Calculated properties

[DD-PBE0 on HSE06 geometries] monoclinic HfO2, tungsten replacing hafnium neighboring an oxygen-site vacancy, charge 0, spin 1, on the O site with 4 Hf at a mean 2.20 Å, about C1 symmetry, nucleus: Hf with 6 O at 2.01 to 2.27 Å, 3.32 Å from the atom with the most spin: local spin population from Voronoi analysis = -0.019 electrons